Calculated properties

adsorbate-free Ge(100) with buckled Ge-Ge dimers in a p(2×2) arrangement, C atom (bonded to 3 H and C; one of 2 alike) of intact adsorbed iPrOH, adsorbed at a surface density of 0.78 × 10¹⁴ per cm²
functional: HSE06 ΔSCF on r²SCAN+rVV10 geometries
remark: not checked against measurements
C 1s CLS referenced to C bonded to 3 H and C in the free iPrOH molecule, mean of 2 such atoms: -0.86 eV

surface-hydroxylated m-ZrO₂(-111) (4.5 OH_br/nm²), C atom (in CH3AlCl; bonded to 3 H and Al) of the adsorbed product of the step O-H* + AlMe2Cl → O-AlMeCl* + CH4, adsorbed at a surface density of 0.75 × 10¹⁴ per cm²
functional: PBEsol ΔSCF on r²SCAN+rVV10 geometries
remark: not checked against measurements; the product may have lower forms
C 1s binding energy shift relative to C bonded to 3 H and Al in gas-phase AlMe2Cl: -1.71 eV

Ir(111)-(2×2) with 0.25 ML of O in fcc sites, C atom (in C14H17Ru; bonded to H, 2 C and Ru; one of 8 alike) of the adsorbed product of the step Ru(EtCp)2 → C14H17Ru* + H* (Ru(EtCp)2 dissociates at a C-H bond of an ethyl's CH3), adsorbed at a surface density of 0.98 × 10¹⁴ per cm²
functional: PBEsol ΔSCF on r²SCAN+rVV10 geometries
remark: not checked against measurements; the product may have lower forms; the hole is probably overscreened in this small cell; a charge-transfer final state, so the main line may lie higher
core-level C 1s binding-energy shift (relative to C bonded to H, 2 C and Ru in gaseous Ru(EtCp)2, the lower in binding energy of 2 such, after adding the adsorbate-free surface's work function): 0.13 eV

bare Ti(0001) surface, C atom (in C4MoO4; bonded to O and Mo) of reacted Mo(CO)6 (split into C4MoO4 (on Ti), C (on Ti), O (on Ti) and CO (on Ti)), adsorbed at a surface density of 0.84 × 10¹⁴ per cm²
functional: r²SCAN ΔSCF on r²SCAN+rVV10 geometries
remark: not checked against measurements; other products may be lower
C 1s core-level shift (work function of the adsorbate-free surface added) with respect to C bound to O and Mo in gaseous molybdenum hexacarbonyl: -3.38 eV
initial-state part of the C 1s shift (relative to C bonded to O and Mo in gaseous hexacarbonylmolybdenum, after adding the adsorbate-free surface's work function): -0.63 eV
final-state (screening) part of the C 1s shift (relative to C bonded to O and Mo in gaseous hexacarbonylmolybdenum, after adding the adsorbate-free surface's work function): -2.75 eV

hydroxylated α-Al₂O₃(0001) slab carrying 15.3 bridging OH groups per square nanometer of surface, C atom (bonded to 2 H, N and C) of intact adsorbed AlH3(NEtMe2), adsorbed at a surface density of 0.73 × 10¹⁴ per cm²
functional: r²SCAN ΔSCF on r²SCAN+rVV10 geometries
remark: not checked against measurements
core-level C 1s binding-energy shift (relative to C bonded to 2 H, N and C in gaseous AlH3(NEtMe2)): -1.18 eV
initial-state part of the C 1s shift (relative to C bonded to 2 H, N and C in gaseous AlH3(NEtMe2)): -0.51 eV
final-state (screening) part of the C 1s shift (relative to C bonded to 2 H, N and C in gaseous AlH3(NEtMe2)): -0.67 eV

bare W(110), C atom (in C6H6N; bonded to H and 2 C, and to 2 W of the surface) of the adsorbed product of the step aniline → NHPh* + H* (aniline dissociates at a bond to H), coverage 0.88 per nm²
functional: r²SCAN ΔSCF on r²SCAN+rVV10 geometries
remark: not checked against measurements; the product may have lower forms
core-level C 1s binding-energy shift (relative to C bonded to H and 2 C in gaseous aniline, C-C 1.39 to 1.40 Å, after adding the adsorbate-free surface's work function): -0.49 eV
initial-state part of the C 1s shift (relative to C bonded to H and 2 C in gaseous aniline, C-C 1.39 to 1.40 Å, after adding the adsorbate-free surface's work function): 2.36 eV
final-state (screening) part of the C 1s shift (relative to C bonded to H and 2 C in gaseous aniline, C-C 1.39 to 1.40 Å, after adding the adsorbate-free surface's work function): -2.85 eV

gaseous (dimethylamino)silane (SiH3(NMe2)), C atom (bonded to 3 H and N; one of 2 alike), isolated molecule
functional: CCSD(T) with a fixed core hole on r²SCAN+rVV10 geometries
ΔEB(C 1s) relative to C bound to 4 H in CH₄(g): 0.74 eV

Ru(0001) surface with a monolayer of hydrogen adsorbed at fcc hollow sites, C atom (in a molecule with no bond to the surface; bonded to 2 C and S) of intact adsorbed PhSH, adsorbed at a surface density of 0.99 × 10¹⁴ per cm²
functional: RPBE ΔSCF on r²SCAN+rVV10 geometries
remark: not checked against measurements; a charge-transfer final state, so the main line may lie higher
core-level C 1s binding-energy shift (relative to C bonded to 2 C and S in gaseous PhSH, after adding the adsorbate-free surface's work function): -1.16 eV

OCH₃-functionalized α-cristobalite SiO₂(101) (4.9 groups/nm²), C atom (in CO; bonded to O, and to O and C of the surface) of reacted CO (turned into C2H3O (with CH3 from the slab, on O)), adsorbed at a surface density of 0.61 × 10¹⁴ per cm²
functional: HSE06 ΔSCF on r²SCAN+rVV10 geometries
remark: not checked against measurements; other products may be lower; less sure, as electrons probably drifted into a level that the hole pulls down
C 1s binding energy minus that of C bonded to O in gaseous CO: -2.50 eV

amorphous HfO2 with 6.7 OH per nm², C atom (in C9H17N2Zr; bonded to 3 H and N; C-N 1.46 Å; one of 3 alike) of the adsorbed product of the step O-H* + ZrCp(NMe2)3 → O-Zr(C5H5)(NMe2)2* + HNMe2, coverage 0.84 per nm²
functional: PBEsol ΔSCF on r²SCAN+rVV10 geometries
remark: not checked against measurements; one small patch, and a learned potential made the glass; the product may have lower forms
carbon 1s binding energy minus that of carbon bonded to 3 hydrogen atoms and one nitrogen atom in gaseous ZrCp(NMe2)3: -1.21 eV

bare zinc-blende ZnS(110), C atom (bonded to H and 2 C) of intact adsorbed acetylacetone (enol), adsorbed at a surface density of 0.82 × 10¹⁴ per cm²
functional: r²SCAN ΔSCF on r²SCAN+rVV10 geometries
remark: not checked against measurements; less sure, as electrons probably drifted into a level that the hole pulls down
C 1s binding energy shift relative to C bonded to H and 2 C in gas-phase acetylacetone: 0.45 eV
final-state (screening) part of the C 1s shift (relative to C bonded to H and 2 C in gaseous Hacac): -1.29 eV

bare Pt(111) surface, C atom (in C3NiO3; bonded to O and Ni, and to Pt of the surface; one of 2 alike) of the adsorbed product of the step Ni(CO)4 → Ni(CO)3* + CO*, adsorbed at a surface density of 0.94 × 10¹⁴ per cm²
functional: RPBE ΔSCF on r²SCAN+rVV10 geometries
remark: not checked against measurements; the program warned about the relaxation's electronic state; the product may have lower forms
C 1s BE shift (adsorbate-free surface WF added, ref. C bound to O and Ni in Ni(CO)₄ gas): -2.32 eV

SiO₂ on the polar planes of SiC (4H polytype), C atom (bonded to 1 H at 1.09 Å and 3 Si at 1.85 to 1.86 Å; bonded to the added H; 3.9 Å into the 4H-SiC from the interface at the Si face (0001) of 4H-SiC) at a Si vacancy with added 2 H (charge -1; spin moment 1 μB; 3.4 Å into the 4H-SiC from the interface at the Si face (0001) of 4H-SiC) in a stack
functional: PBEsol ΔSCF on HSE06 geometries
remark: atoms' shifts narrowly missed their lab check; one small model of the interface; the mean of any spin-split line
change in the same atom's C 1s binding energy on introducing the defect: -0.52 eV

bare Rh(111), C atom (in C6H18HfN3; bonded to 3 H and N; C-N 1.45 Å) of the adsorbed product of the step Hf(NMe2)4 → Hf(NMe2)3* + NMe2*, coverage 1.01 per nm²
functional: PBEsol ΔSCF on r²SCAN+rVV10 geometries
remark: not checked against measurements; the product may have lower forms; the hole is probably overscreened in this small cell
core-level C 1s binding-energy shift (relative to C bonded to 3 H and N in gaseous Hf(NMe2)4, a mean over 8 such atoms, after adding the adsorbate-free surface's work function): -0.08 eV

(0001) surface of β-Si₃N₄ with NH₂ and NH coverages of 6.0 and 6.0 nm⁻², C atom (in a molecule with no bond to the surface; bonded to O and 2 C; one of 2 alike) of intact adsorbed 2,2,6,6-tetramethyl-3,5-heptanedione (enol), adsorbed at a surface density of 0.67 × 10¹⁴ per cm²
functional: HSE06 ΔSCF on r²SCAN+rVV10 geometries
remark: not checked against measurements; less sure, as electrons probably drifted into a level that the hole pulls down
core-level C 1s binding-energy shift (relative to C bonded to O and 2 C in gaseous Hthd, a mean over 2 such atoms): -0.65 eV

Si(100)-(2×1), with one OH and one H on each dimer, and every OH on the same side of the row, C atom (in a molecule with no bond to the surface; bonded to H and 2 C; one of 5 alike) of intact adsorbed benzaldehyde, coverage 0.85 per nm²
functional: r²SCAN ΔSCF on r²SCAN+rVV10 geometries
remark: not checked against measurements; the surface is metastable, as it has a lower form; at best metastable, as a reacted form is lower; less sure, as electrons probably drifted into a level that the hole pulls down
core-level C 1s binding-energy shift (relative to C bonded to H and 2 C in gaseous benzaldehyde, a mean over 5 such atoms): -0.72 eV
final-state (screening) part of the C 1s shift (relative to C bonded to H and 2 C in gaseous benzaldehyde, a mean over 5 such atoms): -1.21 eV